Task: estimate the PET-OMAD-S (machine-learned potential) result for the (11-20) surface of LaPdGaAl [R3m] (8.5 Å film).
Answer: surface energy 1.16 J/m²

Task: estimate the r2SCAN result for a FeTi2(1 0 1) slab [I4/mmm] (8.4 Å film).
Answer: work function 3.20 eV

Q: What does HSE06 give for a beryllium-for-iridium substitution (BeIr) in arsenopyrite-type IrN2 (1 in 12)?
A: The theoretical gap between filled and empty levels is 0.000 eV.

Q: What does r2SCAN give for a neutral cobalt-on-titanium antisite defect (CoTi) (site 2 of 2) in AlCo2GaNi2Ti2 [P-4m2] (32-atom cell)?
A: The density of states within about 0.4 eV of the Fermi level is 0.440 states/eV per atom, the spin polarisation near the Fermi level is 9.71 % and the largest spin moment on one atom is 2.050 μB.

Q: What does r2SCAN give for Al4InTe7 [Pmn21]?
A: The lattice constant a is 17.33 Å, the lattice constant b is 7.074 Å and the lattice constant c is 6.927 Å.

Task: estimate the r2SCAN result for GePb2SeTe2 [C2/c] (remark: doubtful).
Answer: hole mass (harmonic mean over directions) 0.098 m_e

Q: What does PBEsol give for N5Nb3Ti2 [C2/m]?
A: The bulk modulus is 321 GPa.

Q: What does SevenNet-0 (machine-learned potential) give for Se3Sn2Sr [P-3m1] (remark: without LO-TO splitting)?
A: The top optical phonon is 166 cm⁻¹.

Q: What does DD-RSH-CAM give for F2H2Sn [P21]?
A: The theoretical widest gap near the Fermi level is 6.187 eV and the theoretical gap between filled and empty levels is 6.187 eV.

Task: estimate the HSE06 result for a neutral calcium vacancy (VCa) (site 2 of 2) in As2Ca3P [P-62m] (36-atom cell) (remark: doubtful: a missing or small moment may come from starting with too little spin, or none).
Answer: theoretical widest gap near the Fermi level 0.467 eV and theoretical gap between filled and empty levels 0.000 eV

Task: estimate the HSE06 result for AsBr2Mg2SbTe4 [Cm].
Answer: theoretical band gap 1.56 eV

Task: estimate the r2SCAN result for an In3La3NiPt2(10-10) slab [P-62m] (13.1 Å film).
Answer: surface energy 1.17 J/m²